Simulation summary

Crystal	Method	Result
cubic Cu3VS4(110) covered by tetragonal MoSi2(101)	r2SCAN+rVV10	shortest distance across 2.23 Å; interface dipole 1.08 eV
Fm-3m AcH2(110) on Pbam Ca2SnO4(010)	r2SCAN+rVV10	shortest distance across 1.96 Å; interface dipole -2.51 eV
P4/mmm TiAl(110) on R-3m RbTmO2(0001)	r2SCAN+rVV10	shortest distance across 3.97 Å; interface dipole 2.67 eV
Pm-3m LaMg(100) on I41/amd ZrSiO4(110)	r2SCAN+rVV10	shortest distance across 2.32 Å; interface dipole -1.42 eV
rhombohedral B6O(0001) covered by cubic YMg(111)	r2SCAN+rVV10	shortest distance across 2.28 Å; interface dipole -1.61 eV
Pnnm Pd2B(010) on Fm-3m CaTe(100)	r2SCAN+rVV10	shortest distance across 2.85 Å; interface dipole 1.15 eV
tetragonal PbTiO3(210) covered by cubic AlSb(110)	r2SCAN+rVV10	shortest distance across 1.76 Å; interface dipole 0.88 eV
P63/mmc Os(10-10) on Pm-3m BaZrO3(100)	r2SCAN+rVV10	shortest distance across 2.14 Å; interface dipole 1.34 eV
tetragonal ZnF2(101) covered by trigonal Ta2C(01-11)	r2SCAN+rVV10	shortest distance across 2.02 Å; interface dipole -0.88 eV
orthorhombic InBr(010) covered by rhombohedral Ni3C(10-14)	r2SCAN+rVV10	shortest distance across 2.40 Å; interface dipole 0.52 eV
trigonal Pr2O2Se(0001) covered by hexagonal HfB2(0001)	r2SCAN+rVV10	shortest distance across 2.13 Å; interface dipole 2.57 eV
rhombohedral SrCeN2(10-14) covered by cubic TmMg(100)	r2SCAN+rVV10	shortest distance across 2.19 Å; interface dipole 1.35 eV
orthorhombic AlGaN2(010) [wurtzite (10-10)] covered by hexagonal Be(0001)	r2SCAN+rVV10	shortest distance across 1.66 Å; interface dipole 0.93 eV
Im-3m Nb(111) on P-1 Fe3Al2Si3(001)	r2SCAN+rVV10	shortest distance across 2.45 Å; interface dipole -0.64 eV
Pnma Co2Si(001) on Pnma LaYO3(001)	r2SCAN+rVV10	shortest distance across 1.74 Å
tetragonal BaAu2O4(101) covered by orthorhombic AuSn4(001)	r2SCAN+rVV10	shortest distance across 2.12 Å; interface dipole 0.98 eV